DFT results

interstitial-type O defect near the boundary of non-crystalline ZrO2 on non-crystalline Al2O3, amorphous Al2O3 layer, 5.1 Å away from interface 2, bonded to 2 oxygen when the charge is +2 and to 3 aluminum when it is -2; HSE06 (remark: one site in one model; the defect moves or rebonds away from this site; not converged with the cell's size; this method missed its lab check; includes rebonding); mass-weighted displacement ΔQ between the charge states (0/-2) 12.3 amu^½ Å
interstitial O near the interface of ZrO2/SiO2 on Si(001), 0.9 Å into the amorphous SiO2 from interface 1, the upper (001) face of Si against SiO2, bonded to 2 Si at charge +1, bonded to 2 Si at charge -2; HSE06 (remark: one site in one model; one charge is only metastable; its rebonding leaves an atom further out short of a bond; the defect moves or rebonds away from this site; not converged with the cell's size; its depth differs with its charge; this method missed its lab check; includes rebonding); mass-weighted displacement ΔQ between the charge states (-1/-2) 23.0 amu^½ Å